Computed values

Within LAK ΔSCF on r2SCAN geometries, an In atom (neighbours O at 2.00, 2.07, 2.09 and 2.16 Å; nearest metal Zn at 3.13 Å; 2.24 Å from the defect) at an O vacancy (charge +2; the missing O was bonded to 2 In and 1 Zn; nearest metals Zn at 2.1 Å, In at 2.2 Å, In at 2.4 Å, Ga at 3.1 Å and Ga at 3.4 Å) in amorphous InGaZnO₄ (remark: not checked against measurements; a learned potential made the glass; without the cell's charged background, about 0.2 eV higher per unit of positive charge) is found to have a ΔBE(In 3d) relative to the In mean in the defect-free film of 0.39 eV.
Within DLPNO-CCSD(T)/CBS//B3LYP-D4 plus ωB97M-V/SMD solvation, the breaking of the Si-O bond in a cluster model of SiO₂, Si(OH)₂F-OSiH₃, on reaction with HF₂⁻ in the aqueous phase (explicit solvation by 3 further H2O, 1 mol dm⁻³ etchant, by an associative mechanism) (remark: this method missed its lab check; the change with temperature is unreliable) is found to have a log10(k_Eyring/s⁻¹) per bond at 80 °C with 1 mol/L etchant of 5.1.